(111) L12 AuPd3 surface, 4.5 Å thick / PBE / density of states within about 0.2 eV of the Fermi energy: 1.605 states/eV per atom
(001) WGeSi surface (C2/m), 18.3 Å thick / WC / density of states within about 0.2 eV of the Fermi energy: 0.370 states/eV per atom
PtAu (R-3m), (10-10) surface, 4.1 Å film / PBEsol / density of states within about 0.2 eV of the Fermi energy: 0.985 states/eV per atom
WC-type NbN (P-6m2), (11-20) surface, 10.3 Å film / PW91 / density of states within about 0.2 eV of the Fermi energy: 0.456 states/eV per atom
TaNi2 (I4/mmm), (110) surface, 4.5 Å film / PBE / density of states within about 0.2 eV of the Fermi energy: 0.693 states/eV per atom
2H-NbS2 (P6_3/mmc), ultrathin sheet, 1-layer / rSCAN / density of states within about 0.2 eV of the Fermi energy: 0.854 states/eV per atom
MnTiSe3 (R3m), sheet, 1 layer / LDA (remark: not the ground state) / density of states within about 0.2 eV of the Fermi energy: 0.642 states/eV per atom / electron spin polarization in an energy window around EF: 48.57 % / largest local magnetic moment (spin contribution): 4.266 μ_B
(010) RhSi surface (P2_1/c), 9.2 Å thick / SCAN / density of states within about 0.2 eV of the Fermi energy: 0.277 states/eV per atom
(110) MoTiN surface (I4_1md), 5.9 Å thick / r2SCAN / density of states within about 0.2 eV of the Fermi energy: 0.871 states/eV per atom
CoPd (R-3m), (11-20) surface, 5.3 Å film / PBEsol / density of states within about 0.2 eV of the Fermi energy: 1.229 states/eV per atom / largest local magnetic moment (spin contribution): 2.067 μ_B
(001) TiSi2-type TiGe2 surface, 13.2 Å thick / r2SCAN / density of states within about 0.2 eV of the Fermi energy: 0.654 states/eV per atom
(001) MoHfSi surface (Pnma), 8.1 Å thick / PBE / density of states within about 0.2 eV of the Fermi energy: 0.638 states/eV per atom
ZrAgZnC2 (I-4m2), (100) surface, 8.1 Å film / PBE / density of states within about 0.2 eV of the Fermi energy: 0.297 states/eV per atom
(010) CuAg2Co surface (C2/m), 4.0 Å thick / PBEsol / density of states within about 0.2 eV of the Fermi energy: 0.881 states/eV per atom / electron spin polarization in an energy window around EF: -58.54 % / largest local magnetic moment (spin contribution): 1.740 μ_B
(110) PdFe2Ru surface (P4/mmm), 6.3 Å thick / PBEsol (remark: not the ground state; doubtful) / density of states within about 0.2 eV of the Fermi energy: 1.482 states/eV per atom
(101) CuO surface (P4_2/mmc), 7.6 Å thick / r2SCAN / density of states within about 0.2 eV of the Fermi energy: 0.676 states/eV per atom